tetragonal zirconium oxide
functional: HSEsol
calculated band gap: 5.70 eV
observed: band gap = 5.8 eV (tetragonal)

InGa2As3 in P3m1, neutral Ga-on-As antisite (site 3 of 6), 36-atom cell
functional: PBE
remark: doubtful: the moment doesn't fit the electron count, so bands are partly filled on this k-mesh
calculated gap between filled and empty levels: 0.000 eV

Si₃C₂Sn in Cm
functional: rSCAN
remark: doubtful
density of states within about 0.4 eV of the Fermi level: 0.085 states/eV per atom

D022-Ga₃Ti, (1 0 0) slab, 5.6 Å thick
functional: r2SCAN
work function: 4.39 eV